Calculated properties

ωB97X-D3(BJ) gives the product complex of the gas-phase protolysis InCp + CH3SH → In(CH3S) + CpH (singlet) a In-C distance (bond that the reaction breaks) of 3.07 Å, a In-C Mayer bond order (bond that the reaction breaks) of 0.20, a H-S distance (bond that the reaction breaks) of 4.34 Å, a H-S Mayer bond order (bond that the reaction breaks) of 0.00, a In-S distance (bond that the reaction forms) of 2.47 Å and a In-S Mayer bond order (bond that the reaction forms) of 0.92.
r2SCAN predicts that a struck Sb lattice atom in Sb2Te3 (tetradymite structure, PKA bonded to 6 Te, 140-atom supercell at 0 K, r2SCAN+rVV10 lattice, recoil along [-0.84 1 -0.16 -0.28], 14° from the nearest bond direction, impact parameter 0.8 Å with the Te atom 3.1 Å ahead, single trajectory at 10.9 eV recoil energy) (remark: not checked against measurements) has a potential energy over the perfect crystal's (at the trajectory's highest frame) of 6.88 eV.
rev-vdW-DF2 gives an ordered monolayer of the carboxylic acid C7HF5O2 (R-COOH → RCOO* + ½ H2, R = pentafluorophenyl) on bare TiN(100) surface (areal density 3.74 nm⁻², 2-molecule supercell) (remark: this kind of calculation missed its lab check; such changes were mostly too negative) a change in work function on coating of 1.70 eV.
HSE06 on r²SCAN geometries gives an O atom (bonded to 2 In and 1 Zn; 3.68 Å from the defect) at interstitial H (charge +1; as a hydroxyl; nearest metals In at 2.6 Å, In at 2.7 Å, In at 2.7 Å, In at 3.0 Å and In at 3.1 Å) in amorphous In-Ga-Zn oxide (In:Ga:Zn = 4:1:1) (remark: such values missed their lab check; a learned potential made the glass; the sign means little, as η is near 1) a quadrupole coupling C_Q of ¹⁷O of 5.27 MHz.
LAK on r²SCAN geometries gives an O atom (neighbours Ga at 1.89 Å (which has 5 O), Ga at 1.90 Å (3 O), In at 2.16 Å (6 O), Zn at 2.32 Å (5 O); 3.0 Å from the defect) at an O vacancy with one H 2.3 Å away (charge 0; as H on metal; the missing O was bonded to 1 Ga and 2 Zn; the metals nearest to the vacant site are Ga at 1.7 Å, Zn at 1.8 Å, Zn at 2.2 Å, Zn at 2.6 Å and Ga at 3.2 Å) in amorphous In-Ga-Zn-O (In:Ga:Zn = 1:3:6) (remark: a learned potential made the glass; this form is never the stable one in HSE06) a net s spin on the atom (in its PAW sphere) of 0.004 electrons and a net p spin on the atom (in its PAW sphere) of 0.034 electrons.
HSE06 predicts that the point defect Sc_{Al} in rhombohedral LaAlO3 (energetically preferred configuration in each charge state) (remark: rough, as the host's stress is far from linear; not checked against measurements) has a change in formation energy at a hydrostatic volume change of -1.5% (charge 0) of 241 meV, a change in formation energy at a hydrostatic volume change of +1.5% (charge 0) of -231 meV, a change in formation energy at +2% biaxial strain in the (001) plane (charge 0) of -505 meV, a change in formation energy at -1% strain under uniaxial stress along [100] in the most favourable orientation (charge 0) of 56 meV and a change in formation energy at +1% strain under uniaxial stress along [100] in the most favourable orientation (charge 0) of -62 meV.
r²SCAN+rVV10//rev-vdW-DF2 predicts that the reaction Ni(CO)4* → Ni(CO)3* + CO* on Al/Ni-terminated NiAl(110) precovered with 10.7 H per nm² (0.94 nm² cell) (remark: the same calculation in rev-vdW-DF2 missed its lab check on clean surfaces' barriers; the layer rearranges into a higher form than its reference, and a lower one may exist; the saddle has no imaginary mode on a rigid slab) has an activation barrier from the adsorbed reactant of 0.63 eV.
RPBE at r²SCAN's lattice gives Si on Sn's site in rutile SnO2 (P42/mnm) (charge 0, D2h symmetry, local vibrational mode: the highest of 3, mostly of atoms other than the defect's Si, in a phonon gap) (remark: its lab check passed, but had no case like this) a harmonic wavenumber of 443 cm-1.
ωB97M-V//ωB97X-D3(BJ) gives the gas-phase abstraction Cu(hfac)(vtms) + H → Cu(Si(CH2)(CH3)2(CHCH2))(hfac) + H2 (hfac: hexafluoroacetylacetonate, vtms: vinyltrimethylsilane, SiC5H12) (remark: this method missed its lab check on transition metals' reaction enthalpies) a reaction enthalpy at 298 K of -7.1 kJ/mol, a Gibbs energy of reaction at 100 °C and 1 bar of -15.6 kJ/mol, a Gibbs energy of reaction at 200 °C and 1 bar of -18.1 kJ/mol, a Gibbs energy of reaction at 300 °C and 1 bar of -20.6 kJ/mol and a Gibbs energy of reaction at 400 °C and 1 bar of -23.1 kJ/mol.
r²SCAN+rVV10//rev-vdW-DF2 predicts that the reaction Al(C2H5)3* → Al(C2H5)2* + C2H5* on Al/Sc-terminated Al3Sc(111) precovered with 2.5 (Cp) per nm² (2.03 nm² cell) (remark: the same calculation in rev-vdW-DF2 missed its lab check on clean surfaces' barriers; the surface itself rearranges) has an activation barrier from the adsorbed reactant of 0.32 eV.
transition-state theory on r²SCAN+rVV10 gives the reaction Si2H5* → SiH2* + SiH3* (decomposition of an adsorbed fragment; the group's SiH3 moves to a surface Si atom that is three or more bonds from its site, and its Si atom bonds to a surface Si atom that is two bonds from its site) at the two atoms of one dimer (Si-Si2H5 and Si-H) on otherwise bare Si(001)-(2×1) (2.36 nm² simulation cell) (remark: this method missed its lab check on barriers; a state with two lone dangling bonds may have a lower, spin-polarized form; other bonds change too; the reference surface relaxed to a lower form) a log10 of the rate constant of crossing the barrier in s⁻¹ (400 °C) of 2.2, a log10 of the rate constant of crossing the barrier in s⁻¹ (600 °C) of 4.6, a log10 of the rate constant of crossing the barrier in s⁻¹ (800 °C) of 6.1 and a log10 of the rate constant of crossing the barrier in s⁻¹ (1000 °C) of 7.1.
r²SCAN-D4//ωB97X-D3(BJ) predicts that the gas-phase ion-pair formation e⁻ + GeMe(NMe2) → GeMe⁻ + NMe2⁺ (rearranged) + e⁻ (remark: not checked against measurements) has a thermochemical threshold energy at 0 K of 8.16 eV.